Computed values

When SnThRbCsS4 (P2/m, no. 10) is calculated with DFT-HSE06, the formation energy per atom is -1.47 eV/atom.
When Al3AuY3Ge2 (P-62m, no. 189) is calculated with DFT-r2SCAN, the formation energy per atom is -0.81 eV/atom.